formula; symmetry; case; method; remark; result
polar orthorhombic HfO₂; Pca2₁; complex of Ti replacing Hf and an interstitial H atom, charge -2, spin 1/2, about C1 symmetry, nucleus: Hf with 7 O at 2.02 to 2.30 Å, 3.72 Å from the atom with the most spin; hybrid DFT (HSE06); the electron may be partly the host's own; "∫(ρ↑ − ρ↓) dV over the atom's Voronoi cell 0.002 electrons; atomic d spin population ρd (PAW sphere) 0.002 electrons"
4H-CSi; -; complex of B replacing C and Cl replacing C, 4H polytype, charge -1, spin 1/2, on the hexagonal site of C and the quasi-cubic site of C, about C1 symmetry, nucleus: Si with 4 C at 1.88 to 1.90 Å and 1 Si at 2.65 Å, 2.65 Å from the atom with the most spin; PBEsol on HSE06 geometries; -; ∫(ρ↑ − ρ↓) dV over the atom's Voronoi cell 0.053 electrons